First-principles data

* free-standing (101) slab of polar orthorhombic (Pca21) Hf$_{0.5}$Zr$_{0.5}$O$_2$ with 8 cation layers, polar axis c, Hf and Zr in alternate planes, with 4 H2O taken up on each face per 37 Å² cell: one-shot HSE06 on r2SCAN+rVV10 orbitals and geometries (remark: not checked against measurements; includes the effect of the field from its faces' net charge; it may have no barrier to the lower form; only metastable) excess energy per surface area (mean of both faces, relative to the crystal and free H2O at 0 K) -0.227 J/m², energy relative to the bulk monoclinic (P21/c) phase and free H2O at 0 K 0.8 meV per cation
* rutile TiO$_2$–SnO$_2$ with (101) superlattice ordering, 1 and 1 cation planes in turn, stress-free, space group Pc: r2SCAN+rVV10 (remark: not checked against measurements) mean bond length of Ti 1.958 Å, shortest bond of Ti 1.887 Å, effective coordination number of Ti 5.7, largest displacement of Ti from its ideal site 0.12 Å, mean bond length of Sn 2.054 Å, shortest bond of Sn 2.027 Å
* amorphous In-Ga-Zn oxide (In:Ga:Zn = 3:1:2), In atom (bonded to 5 O; 3.58 Å from the defect) at an O vacancy holding one H (charge -1; as H on metal; the missing O was bonded to 2 In, 1 Ga and 1 Zn; nearest metals Zn at 1.9 Å, Ga at 2.0 Å, In at 2.1 Å, In at 2.4 Å and Ga at 3.4 Å): r2SCAN (remark: not checked against measurements; a learned potential made the glass; it may ionize in a larger cell; metals trap two of the electrons, and in HSE06 such forms are almost never as stable as charge +1; without the cell's charged background, about 0.2 eV higher per unit of positive charge; with the core hole its sign may differ) initial-state In 1s binding-energy shift (relative to its element's mean in the defect-free film) 0.06 eV, initial-state In 1s binding-energy shift (relative to the same atom without the defect) 0.11 eV
* bare W(110) as against amorphous SiO$_2$ with 4.1 × 10¹⁴ OH/cm², initial uptake of tetraisopropoxohafnium after the inhibitor acetic acid (100 Pa; a layer with a one-molecule gap in each cell wherever it stays), precursor at 10 Pa: transition-state theory on rev-vdW-DF2//r2SCAN+rVV10 (no better than guessing on published processes) (remark: this method missed its lab check on sticking probabilities; first steps on ideal surfaces, not a film's selectivity; one patch of a glass that a learned potential made; the slab has a lower form; this approach missed its lab check on selectivity; uptake on SiO2 is rough; uptake on W(110) is rough) log10 of the uptake rate on W(110) over that on SiO2 (150 °C) -32.7
* wz-GaN:Mg,Ge with 16.7% Mg and 16.7% Ge as percentages of all cation sites, stress-free, one quasi-random Ga32Mg8Ge8N48 cell: LDA (remark: not checked against measurements) electromechanical coupling kt² 2.5 %
* gas-phase dissociation SiMe3(vinyl) → SiMe2(vinyl) + CH3: B2GP-PLYP-D3(BJ)//ωB97X-D3(BJ) (remark: not checked against measurements) bond dissociation energy at 0 K 3.79 eV
* amorphous indium gallium zinc oxide with an atomic ratio of In:Ga:Zn = 5:1:3, Zn atom (bonded to 4 O; 3.70 Å from the defect) at an O vacancy (charge +2; the missing O was bonded to 4 In; nearest metals In at 2.1 Å, In at 2.4 Å, In at 2.5 Å, In at 2.6 Å and Zn at 3.7 Å): r2SCAN (remark: not checked against measurements; a learned potential made the glass; without the cell's charged background, about 0.2 eV higher per unit of positive charge; with the core hole its sign may differ) initial-state Zn 1s binding-energy shift (relative to its element's mean in the defect-free film) 0.43 eV, initial-state Zn 1s binding-energy shift (relative to the same atom without the defect) 0.02 eV
* gaseous AsH2, name: arsenic dihydride: ωB97M-V//ωB97X-D3(BJ) (remark: not checked against measurements) vertical ionization energy 9.30 eV, vertical electron affinity 1.17 eV, adiabatic electron affinity 1.19 eV, anion vertical detachment energy 1.18 eV
* a-Si:H with C_H = 10 at.% (simulation cell: H$_{12}$Si$_{108}$), one H2 molecule, at one cell's lowest site, centred 2.29 Å from the nearest atom of the undisturbed glass, closest contact H to H 2.27 Å: r2SCAN+rVV10 (remark: not checked against measurements; a learned potential made the glass) solution energy (from the free gas, negative if bound) -0.01 eV, zero-point correction to the solution energy 0.06 eV
* amorphous InGaZnO$_4$, Zn atom (neighbours O at 1.94, 1.96, 1.97 and 2.13 Å; nearest metal Zn at 2.87 Å; 2.11 Å from the defect) at an O vacancy (charge +2; the missing O was bonded to 1 In and 3 Zn; nearest metals Zn at 2.0 Å, Zn at 2.1 Å, In at 2.3 Å, Zn at 2.6 Å and In at 3.2 Å): HSE06 on r2SCAN geometries (remark: such values missed their lab check; a learned potential made the glass) quadrupole coupling C_Q of ⁶⁷Zn 23.6 MHz, field-gradient asymmetry η 0.85
* O vacancy plus added NH near the interface between amorphous Al$_2$O$_3$ and the amorphous InGaZnO$_4$ beneath it, 0.4 Å into the amorphous Al2O3 from interface 2: r2SCAN (remark: one site in one model; includes a wider rearrangement of the stack; an unsure charge correction; a lower structure may be missing; not checked against measurements) passivation reaction energy (negative if exothermic) exchanging atoms with N2 molecules and H2 molecules (Fermi level at mid-gap of amorphous InGaZnO4) 1.21 eV, passivation reaction energy (negative if exothermic) from NH3, releasing H2 (Fermi level at mid-gap of amorphous InGaZnO4) 2.20 eV
* pristine Ru(0001), reaction Hf(NEtMe)4 → C12H31HfN4* + H* (by C-H scission; Hf(NEtMe)4 = tetrakis(ethylmethylamido)hafnium) at a full inhibitor layer of 3-hexyne (bound by hexyne → C6H9* + ½ H2; 3.2 per nm²), 1.57 nm² cell, gas at 10 Pa: transition-state theory on rev-vdW-DF2//r2SCAN+rVV10 (remark: not checked against measurements; with estimated vibrations) Arrhenius activation energy of the reaction from the adsorbed state (250 °C) 1.94 eV, log10 of the rate constant of the reaction from the adsorbed state in s⁻¹ (250 °C) -9.0, log10 of the reverse rate constant in s⁻¹ (250 °C) 7.0, log10 of the reaction probability per collision (250 °C) -23.8